First-principles data

When InBNP in P3m1, trigonal is calculated with PET-OMat-S (machine-learned potential), the ΔH_f is -0.16 eV/atom.

We ran PET-MAD-S 1.6 (machine-learned potential) on Ru2Si in P63/mmc (at 6 GPa) and found that its V/N is 12.8 Å³/atom.

We ran PBEsol on cubic perovskite lead zirconate and found that its calculated band gap E_g is 2.32 eV.

When Cs2In2Mn2O7 in P-31m, trigonal is calculated with PBE+U, the maximum site-projected spin moment is 4.090 μB.

We ran MACE-MPA-0 (machine-learned potential) on NbVC2 in P4/mmm and found that its elastic constant C44 is 142.6 GPa, its Poisson's ratio (Voigt–Reuss–Hill average) is 0.259, its polycrystalline longitudinal sound velocity is 8.929 km/s, its polycrystalline shear wave velocity is 5.093 km/s and its Debye temperature from elastic constants is 775.0 K.

When Zr2NS in P4/mmm, tetragonal is calculated with PBE, the D(E) averaged from about 0.2 eV below to about 0.2 eV above E_F is 0.546 states/eV per atom and the average Fermi velocity is 7.797 10⁵ m/s.

We ran SevenNet-l3i5 (machine-learned potential) on Ag3Au3Sn2 in R3m, rhombohedral and found that its V/N is 19.8 Å³/atom.

We ran LDA on bismuth in P6_3/mmc, hexagonal and found that its product of resistivity and electron mean free path in the ab plane is 7.252 10⁻¹⁶ Ω m².

We ran PET-OMat-S (machine-learned potential) on MnFeCo3Ni3 in P-4m2, tetragonal and found that its shear modulus (VRH average) is 81.46 GPa, its Young's modulus E in the Hill approximation is 210.4 GPa, its elastic constant C11 is 223.3 GPa, its elastic constant C12 is 127.1 GPa, its elastic constant C13 is 147.6 GPa and its elastic constant C33 is 225.0 GPa.

When Cs2SiF6 in Fm-3m (on the lattice of Tl2SiF6) is calculated with PBE0@PBE, the calculated band gap E_g is 10.96 eV.

We ran r2SCAN on ZrVTi2Ge2Si6 in C2 and found that its density ρ is 5.194 g/cm³, its nearest-neighbor distance averaged over all atoms is 2.536 Å, its a-axis length is 8.636 Å, its lattice parameter b is 8.387 Å, its cell parameter along the c axis is 4.870 Å and its conventional-cell β is 90.08 degrees.

When cubic rubidium lead bromide in Pm-3m, cubic is calculated with r2SCAN (remark: without LO-TO splitting), the highest phonon wavenumber at q = 0 (without LO–TO splitting) is 97 cm-1.